Simulation summary

CeB6 (Pm-3m); r2SCAN meta-GGA; net magnetic moment μ: 0.00 μB per atom
La2NiSn2 (C2/m, monoclinic); r2SCAN meta-GGA; first-neighbor distance r(Ni–Sn): 2.59 Å; first-neighbor distance r(La–Ni): 3.08 Å; first-neighbor distance r(La–Sn): 3.16 Å
Tl2PuBr2Cl4 (C2/m, monoclinic); r2SCAN+rVV10; electron effective mass m*: 13.00 m_e
Ca2In3 (Fdd2); r2SCAN meta-GGA; interband ε2 at 3 eV: 10; interband ε2 at 5 eV: 4.6
Mg2Au6Zn (P42/mnm); r2SCAN meta-GGA; ρλ along the worst axis: 16.5 ×10⁻¹⁶ Ω m²
La2YMg2 (Cmmm); r2SCAN meta-GGA; interband ε2 at 3 eV: 8.1; interband ε2 at 5 eV: 3.4
RbTbCdTe3 (Cmcm, orthorhombic); r2SCAN+rVV10; ratio of bulk to shear moduli (K/G): 1.67; longitudinal acoustic velocity: 2.64 km/s; S-wave velocity VS: 1.53 km/s; mean sound velocity vm: 1.69 km/s; θD: 154 K; minimum phonon thermal conductivity: 0.30 W/mK
BiGaF6 (R-3, rhombohedral); r2SCAN meta-GGA; Ga 4p orbital occupancy per atom: 0.6; Ga 4p-band center vs. VBM (occupied states): -3.88 eV; F 2p orbital occupancy per atom: 5.6; F 2p-band center vs. VBM (occupied states): -2.51 eV